With r2SCAN with independent particles and HSE06's gap, at long wavelengths, we obtain for orthorhombic ScGaN2 (space group Pna21) a static birefringence Δn (IPA) of 0.011 and a n(0) (IPA) of 2.33.
With r2SCAN+rVV10, we obtain for monoclinic Sc4SbTe4 (101) (space group C2/m) a surface energy of 0.57 J/m².
With r2SCAN, we obtain for tetragonal copper iron tin selenide (Cu2FeSnSe4) (space group I-42m) a site magnetic moment (max.) of 3.29 Bohr magnetons, a magnetization of 0.00 T and a min(E_non-FM) − E_FM of -21 meV per magnetic atom.
With r2SCAN, we obtain for VMoB2 (space group Amm2) a bulk elastic modulus of 308 GPa.